DFT results

Compound	Symmetry	Case	Method	Result
orthorhombic MgB<sub>2</sub>C<sub>2</sub>	Pnnm	-	r²SCAN+SOC	undoped Seebeck coefficient (900 K) -203 μV/K
monoclinic SnGeP<sub>2</sub>O<sub>8</sub>	C2/m	conduction-band electrons	r²SCAN+SOC	Seebeck coefficient at 900 K (doping 1e+18 per cm³) -741 μV/K; Seebeck coefficient at 900 K (doping 1e+19 per cm³) -543 μV/K; Seebeck coefficient at 900 K (doping 1e+20 per cm³) -350 μV/K; Seebeck coefficient at 900 K (doping 1e+21 per cm³) -174 μV/K
Ba3CoScO6	R-3c	at 600 K	r²SCAN+U	cubic forces at classical thermal displacements percent of harmonic 19; four phonon percent of heat carrying phonons scattering 8; tunnelling percent of conductivity 14
orthorhombic SnZrO<sub>4</sub>	Cmmm	300 K	r²SCAN	cubic forces at classical thermal displacements percent of harmonic 13; four phonon percent of heat carrying phonons scattering 4; tunnelling percent of conductivity 1
tetragonal SiSe<sub>2</sub>	I-42d	-	r²SCAN+rVV10	isochoric specific heat at 298 K 0.356 J/(g K)
BiScO3	P21/c	-	r²SCAN	rms displacement at 298 K (O, a) 0.100 Å; rms displacement at 298 K (O, b) 0.087 Å; rms displacement at 298 K (O, c) 0.096 Å
trigonal V<sub>2</sub>TiBaO<sub>8</sub>	P-3m1	p-type conduction	HSE06+SOC	Seebeck coefficient at 300 K (doping 1e+18 per cm³) 628 μV/K; Seebeck coefficient at 300 K (doping 1e+19 per cm³) 430 μV/K; Seebeck coefficient at 300 K (doping 1e+20 per cm³) 232 μV/K; Seebeck coefficient at 300 K (doping 1e+21 per cm³) 56 μV/K
orthorhombic AlCdNaF<sub>6</sub>	Pnma	-	r²SCAN	mean on site force constant (Na) 47 N/m; mean on site force constant (Cd) 171 N/m; mean on site force constant (Al) 394 N/m; mean on site force constant (F) 135 N/m
monoclinic Sb<sub>4</sub>Se<sub>3</sub>S<sub>3</sub>	P2<sub>1</sub>/m	-	r²SCAN and r²SCAN+rVV10	electronic permittivity 12.3; ionic permittivity 49.4; refractive index 3.51; birefringence 0.889; reflectance below the gap 0.310; electronic polarisability 49.9 Å³ per formula unit
hexagonal SnAl<sub>5</sub>Ba<sub>5</sub>	P-6m2	-	r²SCAN	electron phonon coupling lambda 0.31; three lowest branches share of lambda 17 %; superconducting temperature 0.00 K; superconducting temperature anisotropic 0.00 K; Sommerfeld coefficient with phonon enhancement 8.1 mJ/(K² mol of formula units); states of both spins at Fermi level 0.24 per eV per atom
orthorhombic LaSi<sub>3</sub>N<sub>5</sub>	P2<sub>1</sub>2<sub>1</sub>2<sub>1</sub>	-	r²SCAN	mean linear thermal expansion (100 K) 1.9 ppm/K; mean linear thermal expansion (200 K) 3.1 ppm/K; mean linear thermal expansion (300 K) 4.1 ppm/K; mean linear thermal expansion (400 K) 4.7 ppm/K; mean linear thermal expansion (500 K) 5.2 ppm/K; mean linear thermal expansion (700 K) 5.7 ppm/K
Al2Sn2S5	Pna21	-	r²SCAN	mean longitudinal polar phonon 26 meV